First-principles data

Task: estimate the PBEsol result for AlB2GaInN5 in Cm, no. 8 (remark: doubtful: the cell and its end members may not have kept one structure).
Answer: excess enthalpy over a mechanical mixture of Cm GaAl2B2N5 and Cm GaIn2B2N5 35.31 meV per atom